With DFT-r2SCAN, we obtain for palladium incorporated on the nickel sublattice (8-fold site) in tetragonal TiNi3Y2Ge4 [P-4m2] (1 in 12) a substitutional energy of -0.7 eV.
Calculations on rhombohedral In3Te4 [R-3m] with r²SCAN+D3(BJ) yield an average DOS within approximately ±0.4 eV of the Fermi level of 0.221 states/eV per atom.
With PET-OMat-S (machine-learned potential), we obtain for rhombohedral GaCu2NiSc4 [R-3m] an average volume per atom of 17 Å³ per atom.
Calculations on tetragonal WNb4Ge3(100) [I4/mcm] (10.0 Å film) with DFT-HSE06 yield a theoretical energy gap of 0.0 eV.
With DFT-HSE06, we obtain for the (110) surface of Sc3RuAg2 [P4/mmm] (9.2 Å film) (remark: doubtful: it includes the strain energy of another functional's geometry) an E_surf of 1.5 J/m^2.
Calculations on sulfur incorporated on the chlorine sublattice in tetragonal OsCs2O2Cl4 [I4/mmm] (6.25% S) with DFT-HSE06 yield a cell parameter a of 7.379 angstrom, a c of 10.17 angstrom, a mean separation between the doped site and its nearest neighbour (NN) of 2.190 angstrom and a relative change in mean atomic volume of 0.521 %.
With DFT-r2SCAN, we obtain for S substituting for N (next to 3 Mo and 3 Ru) in TiMo2RuN4 [P-3m1] (1 in 16) an average DOS within approximately ±0.4 eV of the Fermi level of 0.589 states/eV per atom.
With MACE-MPA-0 (machine-learned potential), we obtain for cubic SnAlTi6C2 [Fm-3m] an average volume per atom of 15 Å³ per atom.
With DFT-PBEsol, we obtain for the (010) surface of Y2Rh2Zn [Immm] (11.6 Å film) an E_surf of 1.6 J/m^2.
With DFT-r2SCAN, we obtain for lithium incorporated on the zinc sublattice (next to 2 Pd and 10 Zn) in tetragonal Zn8Pd [I4/mmm] (1 in 24) an average DOS within approximately ±0.4 eV of the Fermi level of 0.232 states/eV per atom.
With DFT-r2SCAN, we obtain for orthorhombic ZnCd2Mg2S5(100) [Imm2] (6.0 Å film) an E_surf of 0.6 J/m^2.
Calculations on triclinic AuN2Se [P-1] with r²SCAN+D3(BJ) yield a theoretical energy gap of 1.4 eV.
Calculations on monoclinic HgN2 [C2/m] with DFT-r2SCAN yield an average volume per atom of 26 Å³ per atom.
Calculations on Ta substituting for Y in YPtSn [P31m] (1 in 9) with DFT-r2SCAN yield a cell parameter a of 7.460 angstrom, a c of 3.994 angstrom, a doped-site bond distance d_avg, averaged over the 11 nearest neighbours of 3.009 angstrom and a relative change in mean atomic volume of -1.439 %.
Calculations on Au6AgIn2 [P42/mnm] with DFT-PBEsol yield an incompressibility of 138 GPa.
With DFT-r2SCAN, we obtain for germanium incorporated on the aluminum sublattice in cubic Al3Fe2Si [Fd-3m] (1 in 12) a cell parameter a of 10.68 angstrom, a doped-site bond distance d_avg, averaged over the 14 nearest neighbours of 2.770 angstrom and a relative change in mean atomic volume of 0.238 %.